Calculated properties

Within LDA, H6InGaN2F6 (Cm) (remark: doubtful: it includes the strain energy of another functional's geometry) is found to have a mixing enthalpy with respect to Aem2 H3GaNF3 and Aem2 H3InNF3 of -1.362 meV per atom.